First-principles data

## BaAl$_{2}$Ti$_{2}$O$_{8}$ [P$\bar{3}$], substitutional zinc on the aluminum site, 1 out of 4
DFT-r2SCAN results
a-axis lattice constant: 5.581 Å
unit-cell edge length c: 8.000 Å
average bond length at the dopant site (4 nearest neighbors): 1.899 Å
volume change per atom: 1.441 %

## Y4ScCu5 [P4/mmm], (110) surface, 4.8 Å film
DFT-r2SCAN results
γ$_{surf}$: 1.17 J m⁻²